DFT results

formula; system; method; remark; result
an extra B atom in amorphous W2N; in one cell, at the highest saddle of the easiest endless path, with nearby atoms W 2.05, W 2.12, W 2.14, W 2.17, W 2.21 Å away; DFT-r2SCAN; "a learned potential made the glass; no mode is imaginary here, as the unstable one also moves the host"; "lowest of the three local vibrational mode (LVM) frequencies of B in the frozen host 398 cm-1; partial-Hessian vibrational frequency (only the B atom displaced, middle of three modes) 648 cm-1; highest of the three normal-mode frequencies of boron in a rigid host 773 cm-1"
B adsorbed on Si-terminated ZrSi2(021); axes c < a < b, 1.6 B atoms/nm², most stable site; rev-vdW-DF2; -; "smallest of the three boron vibration frequencies in the rigid-lattice approximation 373 cm-1; intermediate frequency among the three frozen-host vibrational modes of the boron atom 380 cm-1; highest of the three B normal-mode frequencies in a rigid host 810 cm-1"